First-principles data

| compound | symmetry | functional | remark | total magnetic moment per atom [μ_B/atom] |
|---|---|---|---|---|
| Pt₂ZrSe₄ | P2₁/m | r2SCAN+rVV10 | - | 0.00 |
| NbAs | P-6m2 | r2SCAN+rVV10 | - | 0.00 |
| Cu2Zr2O5 | P-1 | r2SCAN meta-GGA | - | 0.03 |
| AcInTeSe | I-4m2 | optB86b-vdW | - | 0.00 |
| SnS₃ | P3₁21 | r2SCAN+rVV10 | - | 0.00 |
| GeTaN₃ | Pmn2₁ | r2SCAN meta-GGA | - | 0.00 |
| Ag5S3 | P21/c | r2SCAN+rVV10 | - | 0.00 |
| LaNi₂NO₅ | P1̄ | r2SCAN+U | the magnetic order is undecided | 0.00 |
| LuSc₃O₆ | Pcca | r2SCAN meta-GGA | - | 0.00 |
| MgCdSi | F4̄3m | r2SCAN meta-GGA | - | 0.00 |
| Ge₃WN₆ | R3̄m | r2SCAN meta-GGA | - | 0.00 |
| Ta₅B₃ | P2/m | r2SCAN meta-GGA | - | 0.00 |
| CuS2 | P-421m | r2SCAN+rVV10 | - | 0.00 |
| LiScGeS4 | Pnma | r2SCAN+rVV10 | - | 0.00 |
| Ni9Pt7 | R-3m | r2SCAN meta-GGA | - | 0.59 |
| Au2CSe | Pc | r2SCAN+rVV10 | - | 0.00 |
| MnFeIn₂O₆ | R3m | r2SCAN+U | the magnetic order is undecided | 0.03 |
| Fe₂TeSe₃ | Pm | r2SCAN+rVV10 | - | 0.00 |
| Ti₂NbMo | Imm2 | r2SCAN meta-GGA | - | 0.00 |
| YZn₂MoO₆ | Pc | r2SCAN meta-GGA | - | 0.00 |
| VPO5 | P63/m | r2SCAN meta-GGA | - | 0.00 |
| CsMgCl₃·6H₂O | C2/c | r2SCAN meta-GGA | - | 0.00 |
| MnGaBO₅ | P2₁/c | r2SCAN+U | - | 0.00 |
| V3Sn2 | R-3m | r2SCAN meta-GGA | - | 0.00 |